DFT results

HfNiH (Cmcm, orthorhombic), element: H
functional: DFT (r2SCAN)
computed bandgap after full hydrogen extraction: 0.00 eV

GdPd₃H (P4mm, tetragonal)
functional: DFT (r2SCAN)
computed bandgap after full hydrogen extraction: 0.00 eV